{"compound": "O vacancy near the interface of SiO2 on Si(001) under 1.5% biaxial compression", "system": "0.3 Å into the Si from interface 1, at a site bonded to 2 Si, Fermi level at the VBM of Si, against O2 molecules", "method": "HISS", "remark": "one site in one model; not checked against measurements", "formation energy (charge 0) [eV]": 5.15}
{"compound": "Ti(N(CH3)2)Cl2 adsorbed on Si-terminated C54-TiSi2(111) precovered with 17.6 Si per nm²", "system": "1.36 nm² cell", "method": "RPBE//rev-vdW-DF2", "remark": "the same calculation in rev-vdW-DF2 missed its lab check on clean surfaces; the surface itself rearranges; the layer rearranges into a lower form than its reference; the layer has a lower arrangement that the search missed; the search may have missed a lower arrangement of the layer", "formation energy (against Ti(s), CH4(g), NH3(g), HCl(g) and H2(g)) [eV]": -1.01, "change in adsorption energy from the clean surface (positive if weaker) [eV]": 0.04}
{"compound": "BF adsorbed on Rh(111)", "method": "RPBE//rev-vdW-DF2", "remark": "the same calculation in rev-vdW-DF2 missed its lab check", "formation energy (against BH3(g), HF(g) and H2(g)) [eV]": -2.72}
{"compound": "O_i defect in amorphous Ga-Zn oxide, cation ratio Ga:Zn = 1:1", "system": "at a site where it rests at charge 0 as a peroxide ion, with O bonded to Zn at 1.96 Å, Zn at 1.98 Å, and O bonded to Ga at 1.91 Å, Zn at 2.17 Å, Fermi level at the conduction band minimum, against ½O2", "method": "HSE06 (relaxed in HSE06)", "remark": "a learned potential made the glass; not checked against measurements, and a related check on crystals missed; one site in one model", "formation energy (charge 0) [eV]": 0.92, "formation energy (charge -1) [eV]": -0.15, "formation energy (charge -2) [eV]": -1.71}
{"compound": "interstitial O in amorphous In-Ga-Zn oxide (In:Ga:Zn = 2:1:3)", "system": "at a site where it rests at charge 0 as a peroxide ion, with O bonded to In at 2.16 Å, In at 2.25 Å, In at 2.29 Å, and O bonded to Zn at 2.07 Å, Zn at 2.10 Å, Fermi level at the conduction band minimum, against ½O2", "method": "r2SCAN", "remark": "a learned potential made the glass; not checked against measurements, and a related check on crystals missed; a single hole may be bound too weakly; one site in one model; a lower form of another sort isn't counted", "formation energy (charge -1) [eV]": 0.51}
{"compound": "F on O's site in amorphous In-Ga oxide (In:Ga = 1:5)", "system": "at an O site originally bonded to Ga at 1.82 Å, Ga at 1.85 Å, In at 2.13 Å, Fermi level at the conduction band minimum, against ½F2 and ½O2", "method": "r2SCAN", "remark": "a learned potential made the glass; not checked against measurements; one site in one model", "formation energy (charge +1) [eV]": -0.12}
{"compound": "CHC/ε-TaN(10-11) (N-terminated surface)", "method": "rev-vdW-DF2", "remark": "this method missed its lab check", "formation energy (against CH4(g) and H2(g)) [eV]": 1.87}
{"compound": "a-In-Ga-Zn-O (In:Ga:Zn = 3:2:1) containing an O_i defect", "system": "at a site where it rests at charge 0 as a peroxide ion, with O bonded to In at 2.14 Å, In at 2.14 Å, and O bonded to Zn at 1.96 Å, In at 2.24 Å, Zn at 2.30 Å, Fermi level at the conduction band minimum, against ½O2", "method": "DD-PBE0", "remark": "a learned potential made the glass; not checked against measurements, and a related check on crystals missed; a single hole may be bound too weakly; one site in one model", "formation energy (charge -1) [eV]": -0.16}
{"compound": "CH2C(CH2)NC(CH2)N on Ni-terminated δ-Ni2Si(100), indexed with b < a < c", "method": "optB88-vdW//rev-vdW-DF2", "remark": "the same calculation in rev-vdW-DF2 missed its lab check", "formation energy (against CH4(g), NH3(g) and H2(g)) [eV]": 6.08}
{"compound": "atomic Si adsorbed on Si-terminated tetragonal MoSi2(112) precovered with 12.1 O per nm²", "system": "1.24 nm² cell", "method": "RPBE//rev-vdW-DF2", "remark": "the same calculation in rev-vdW-DF2 missed its lab check on clean surfaces; the surface itself rearranges; the layer rearranges into a higher form than its reference, and a lower one may exist; the layer has a lower arrangement that the search missed; may include a further rebuilding of the surface", "formation energy (against SiH4(g) and H2(g)) [eV]": 1.24, "change in adsorption energy from the clean surface (positive if weaker) [eV]": 1.23}
{"compound": "Cl_i defect in amorphous In-Zn oxide, cation ratio In:Zn = 1:5", "system": "at a site where it rests at charge -1 as a chloride ion, with Cl bonded to Zn at 2.44 Å, Zn at 2.59 Å, In at 2.72 Å, Zn at 2.78 Å, Fermi level at the conduction band minimum, against ½Cl2", "method": "r2SCAN", "remark": "a learned potential made the glass; not checked against measurements; one site in one model", "formation energy (charge -1) [eV]": -0.30}
{"compound": "cyclo[CH(Si)CHCHCHCH] adsorbed on Si-terminated ZrSi2(021) (axes c < a < b)", "method": "RPBE//rev-vdW-DF2", "remark": "the same calculation in rev-vdW-DF2 missed its lab check", "formation energy (against SiH4(g), CH4(g) and H2(g)) [eV]": 6.22}
{"compound": "oxygen vacancy near the Al2O3/GaN(0001) interface", "system": "2.7 Å into the amorphous Al2O3 from interface 1, the Ga face, (0001), of GaN against Al2O3, at a site bonded to 3 Al, Fermi level at the VBM of GaN, against O2 molecules", "method": "HSE06", "remark": "one site in one model; a nearby site is lower; a lower state of another sort isn't counted; not checked against measurements", "formation energy (charge 0) [eV]": 6.31}
{"compound": "NH2NH/Ru(10-15) adsorption system", "method": "RPBE//rev-vdW-DF2", "remark": "the same calculation in rev-vdW-DF2 missed its lab check", "formation energy (against NH3(g) and H2(g)) [eV]": 0.94}
{"compound": "fluorine-on-oxygen substitutional defect in amorphous indium-gallium-zinc oxide (In:Ga:Zn molar ratio of 2:3:1)", "system": "at an O site originally bonded to In at 2.05 Å, In at 2.08 Å, In at 2.11 Å, Fermi level at the conduction band minimum, against ½F2 and ½O2", "method": "HSE06 (relaxed in HSE06)", "remark": "a learned potential made the glass; not checked against measurements; one site in one model; the ion has left its site, so it's more like an interstitial near a neutral vacancy; the glass itself moved as HSE06 relaxed it", "formation energy (charge -1) [eV]": 0.38}
{"compound": "Ir(C2H4) on Zn-precovered Ir(111) (9.7 Zn/nm²)", "system": "1.03 nm² cell", "method": "RPBE//rev-vdW-DF2", "remark": "the same calculation in rev-vdW-DF2 missed its lab check on clean surfaces", "formation energy (against Ir(s), CH4(g) and H2(g)) [eV]": 1.86, "change in adsorption energy from the clean surface (positive if weaker) [eV]": -0.63}